According to r2SCAN, intermetallic NiBi2 (No. 12) has a ⟨V_Bader⟩(Ni) of 13.8 Å^3 and a ⟨V_Bader⟩(Bi) of 29.3 Å^3. According to r2SCAN, Sr2Cu4GeAs3 (No. 115) has an interband contribution to ε_2 at 3 eV of 11 and an interband contribution to ε_2 at 5 eV of 8.1. At the r2SCAN level, MgPt2Al9 (I41/amd) shows a (ρλ)_max (worst transport axis) of 32.8 ×10⁻¹⁶ Ω m². At the r2SCAN level, the lithium protactinium titanium selenide Li2PaTiSe4 (No. 10) shows a mean Bader effective charge Q_B of Li of 0.91 e, a mean Bader effective charge Q_B of Pa of 1.97 e, a mean Bader effective charge Q_B of Ti of 1.45 e and a mean Bader effective charge Q_B of Se of -1.31 e. According to r²SCAN+rVV10, Pb2HgO2IBr (No. 8) has an occupation n_6s per Pb atom of 1.9, an occupied Pb 6s band centre relative to the VBM of -6.28 eV, an occupation n_6p per Pb atom of 1.1, an occupied Pb 6p band centre relative to the VBM of -2.91 eV, an occupation n_5d per Hg atom of 9.8 and an occupied Hg 5d band centre relative to the VBM of -6.13 eV. At the r2SCAN level, PtInTe (Pca21) shows an E_form of -0.44 eV/atom. According to r2SCAN, rubidium hexafluoroplumbate(IV) (Rb2PbF6) (No. 164) has a modulus of rigidity (G) of 14.3 GPa, an elastic modulus of 36.6 GPa, a Poisson coefficient of 0.28, a mass density of 5.20 g/cc, a K of 27.4 GPa and a universal anisotropy of 0.12. At the r²SCAN+rVV10 level, CsAu2PS4 (No. 23) shows a hole mass along the b-axis of 0.56 m₀, a c-axis hole effective mass of 0.62 m₀ and a m_h* (∥ a) of 2.0 m₀.